Computed values

DFT (r2SCAN) run on Sc5Pd4Pt (P4/mmm) finished: E_form = -0.99 eV/atom
DFT (r2SCAN) run on Sn2Y2Ca (P4/mbm) finished: E_form = -0.76 eV/atom
DFT (r2SCAN) run on Ga7NiCa2 (P-4m2) finished: E_form = -0.43 eV/atom
DFT (r2SCAN) run on Al7Co6Y7 (P4/mbm) finished: E_form = -0.40 eV/atom
DFT (r2SCAN) run on HfIrAl2 (Cmcm) finished: E_form = -0.84 eV/atom
DFT (r2SCAN) run on Al7Co16Zr6 (Fm-3m) finished: E_form = -0.37 eV/atom
DFT (r2SCAN) run on Sn2IrSr (Cmcm) finished: E_form = -0.61 eV/atom
DFT (r2SCAN) run on Zn3Ni12Mn (P4/mmm) finished: E_form = -0.13 eV/atom
r²SCAN+U run on Co2Sr3O5Cl2 (Imm2) finished: E_form = -2.29 eV/atom
DFT (r2SCAN) run on CaPdP (P-6m2) finished: E_form = -1.12 eV/atom
DFT (r2SCAN) run on LaCu2Zn (P63/mmc) finished: E_form = -0.24 eV/atom
DFT (r2SCAN) run on Zn12Pt7 (Pbam) finished: E_form = -0.54 eV/atom
r²SCAN+U run on Am2GaMnO6 (P2_1/c) finished: E_form = -2.71 eV/atom
r²SCAN+rVV10 run on ordered RaTe0.75Se0.25 (Cmmm) finished: E_form = -2.04 eV/atom
r²SCAN+rVV10 run on Cs3Ce2PuTe6 (C2/m) finished: E_form = -1.61 eV/atom
DFT (r2SCAN) run on Mo2PuAgO8 (I-4) finished: E_form = -2.26 eV/atom
DFT (r2SCAN) run on InNiMg3 (Pmma) finished: E_form = -0.08 eV/atom
r²SCAN+U+rVV10 run on C4H14N2O10Te2V2 (P21/c) finished: E_form = -0.91 eV/atom
r²SCAN+U run on MoCa2NaF8 (Cmmm) finished: E_form = -3.54 eV/atom
DFT (r2SCAN) run on Nb2CrFe (P4/mmm) finished: E_form = 0.11 eV/atom
DFT (r2SCAN) run on FeWTi2 (P4/mmm) finished: E_form = -0.02 eV/atom
DFT (r2SCAN) run on Sc8Zn (I4/mmm) finished: E_form = 0.03 eV/atom
DFT (r2SCAN) run on Sn2W3V3 (R32) finished: E_form = 0.04 eV/atom
DFT (r2SCAN) run on Al4Sr3Si2 (C2/m) finished: E_form = -0.41 eV/atom